DFT results

formula; symmetry; theory; remark; highest zone-center phonon frequency [cm-1]
GaIn2PSb2; I-4m2; GGA-PBEsol; without LO-TO splitting; 284
Ir7Ni; Fm-3m; r²SCAN; without LO-TO splitting; 215